Q: What does r2SCAN shifted to the HSE06 gap give for MgBeSe2 (I-42d)?
A: The optical absorption edge at 1 μm⁻¹ (direct transitions only) is 4.23 eV, the calculated offset of the absorption onset above the band gap is 0.59 eV, the optical absorption edge at 10 μm⁻¹ (direct transitions only) is 4.88 eV, the optical absorption coefficient for vertical transitions at a wavelength of 589 nm is 0.00 per μm and the ideal PCE at 0.5 μm absorber thickness (direct transitions only) is 0.0 %.

Task: estimate the r2SCAN+rVV10 shifted to the HSE06 gap result for PdO2 (R-3m).
Answer: optical absorption edge at 1 μm⁻¹ (direct transitions only) 3.14 eV, calculated offset of the absorption onset above the band gap 0.41 eV, optical absorption edge at 10 μm⁻¹ (direct transitions only) 3.29 eV, optical absorption coefficient for vertical transitions at a wavelength of 589 nm 0.00 per μm and ideal PCE at 0.5 μm absorber thickness (direct transitions only) 2.7 %